DFT results

crystal & space group & experimental value & theory & result \\
\hline
C16H23NO8 & P1, No. 1 & - & r2SCAN+rVV10 shifted to the HSE06 gap & threshold energy for direct absorption of 1 per micrometer 3.94 eV; theoretical absorption edge offset above Eg 0.01 eV; threshold energy for direct absorption of 10 per micrometer 4.86 eV; α at 589 nm (direct transitions only) 0.00 per μm; theoretical maximum power conversion efficiency of a 0.5 μm thick solar cell from direct absorption 0.0 % \\
K2Si4O9 & P-1, No. 2 & K2Si4O9 (amorphous): refractive index 1.495 (at 589 nm) & r2SCAN shifted to the HSE06 gap & n(0) 1.48; electronic dielectric constant 2.20; n(589 nm) 1.49; optical birefringence (λ → ∞) 0.013; optical anisotropy Δn (589 nm) 0.014; Abbe number 79 \\
Ba8PtAg2 & C2/m & - & DFT (r2SCAN) & electric field gradient Vzz at Ag -3.53 ×10²¹ V/m²; η of the EFG at Ag 0.11 \\
Fe3Cr2V(PO4)6 & P1 & - & r2SCAN+U & electric field gradient Vzz at V 6.98 ×10²¹ V/m²; η of the EFG at V 0.96; magnitude of e²qQ/h at the V site 8.78 MHz; highest NQR transition frequency for V 1.70 MHz \\
Rh2VGa & I4/mmm, No. 139 & - & DFT (r2SCAN) & incompressibility 228 GPa \\
LaCoCu & P21/c, No. 14 & - & DFT (r2SCAN) & magnitude of e²qQ/h at the Co site 24.7 MHz; highest NQR transition frequency for Co 5.29 MHz; electric field gradient Vzz at Cu 4.78 ×10²¹ V/m²; η of the EFG at Cu 0.35; magnitude of e²qQ/h at the Cu site 25.4 MHz; highest NQR transition frequency for Cu 13.0 MHz \\
BaPdSb2 & Cmcm & - & r2SCAN+rVV10 & G 27.6 GPa; Young's modulus E 72.3 GPa; transverse contraction ratio 0.31; density 7.23 g/cm^3; bulk modulus of elasticity 62.9 GPa; A^U 0.09 \\
Lu2O2Se & P-3m1 & - & hybrid DFT (HSE06) & theoretical energy gap 3.0 eV \\
LaRh2Ga & R-3m & - & DFT (r2SCAN) & optical absorption per unit volume of a small spherical particle in water between 400 and 700 nm 13 μm²/μm³; optical absorption per unit volume of a small spherical particle in water between 700 and 1350 nm 4.8 μm²/μm³ \\
La3Al2O7 & I4/mmm, No. 139 & - & DFT (r2SCAN) & electronic DOS at the Fermi energy 0.19 per eV per atom \\
KCr5Se8 & C2/m & - & DFT (r2SCAN) & valence band effective density of states Nv at 300 K 6.4e+19 cm⁻³; ΔE to next VB (same spin) 0.05 eV; E_VBM − E_VBM(opposite spin) 0.31 eV \\
Rb2Pb2Ge2O7 & P-3m1, No. 164 & - & DFT (r2SCAN) & G 24.7 GPa; Young's modulus E 62.0 GPa; transverse contraction ratio 0.25; density 5.79 g/cm^3; bulk modulus of elasticity 38.9 GPa; A^U 1.1 \\
Sr2IrIn3 & P63/mmc, No. 194 & - & DFT (r2SCAN) & incompressibility 62 GPa \\
Mg2AgAl & Amm2 & - & DFT (r2SCAN) & electronic DOS at the Fermi energy 0.30 per eV per atom \\
RbAgF4 & I4/mcm, No. 140 & - & DFT (r2SCAN) & electric field gradient Vzz at Rb -2.75 ×10²¹ V/m²; η of the EFG at Rb 0.00; magnitude of e²qQ/h at the Rb site 8.89 MHz; highest NQR transition frequency for Rb 4.44 MHz; electric field gradient Vzz at Ag -18.2 ×10²¹ V/m²; η of the EFG at Ag 0.09 \\
Pt2Cu3Ga & Pmm2, No. 25 & - & DFT (r2SCAN) & unscreened Drude plasma energy 5.76 eV; minimum unscreened ħω_p over polarizations 5.16 eV; first (lowest) plasmon energy 14.10 eV; quasi-static Q_LSPR (−ε1/ε2) at 633 nm 0.16; solar absorptivity of the opaque material 37 %; visible light transmittance of a 10 nm film 24 % \\